First-principles data

r2SCAN+D4 gives HgBrF [P-3m1] an enthalpy of formation of -1.0 eV per atom.
r2SCAN+D4 gives Li3YBi2Se2S4 [P-3m1] an enthalpy of formation of -1.3 eV per atom.
r²SCAN predicts that CuAl2SbTe2 [I-4m2] has an enthalpy of formation of -0.4 eV per atom.
r²SCAN gives Ca2AlSi3H2 [P-4m2] an enthalpy of formation of -0.3 eV per atom.
r2SCAN+rVV10 predicts that KLa3O2N2 [Cm] has an enthalpy of formation of -2.3 eV per atom.
r²SCAN gives LiNiGe [P4/nmm] an enthalpy of formation of -0.3 eV per atom.
r2SCAN+rVV10 gives NaLiZnBr4 [I-4] an enthalpy of formation of -1.4 eV per atom.
GGA-PBEsol predicts that BaNi2Zn3Al6 [P6/mmm] has an enthalpy of formation of -0.3 eV per atom.
GGA-PBE predicts that CsPt2Bi2 [I4/mmm] has an enthalpy of formation of -0.3 eV per atom.
r²SCAN predicts that La2Cu [C2/m] has an enthalpy of formation of -0.1 eV per atom.
r²SCAN predicts that Na3VSe4 [I-43m] has an enthalpy of formation of -1.1 eV per atom.
r²SCAN gives MgBe2P2 [P-3m1] an enthalpy of formation of -0.6 eV per atom.
r2SCAN+rVV10 predicts that Bi2BrF5 [Pm] has an enthalpy of formation of -2.3 eV per atom.
r2SCAN+rVV10 gives CaSn3As4 [Pm-3m] an enthalpy of formation of -0.3 eV per atom.
r²SCAN gives NaCaLaTe3 [Imm2] an enthalpy of formation of -1.7 eV per atom.
r²SCAN gives Rb2LiLaF6 [Fm-3m] an enthalpy of formation of -3.5 eV per atom.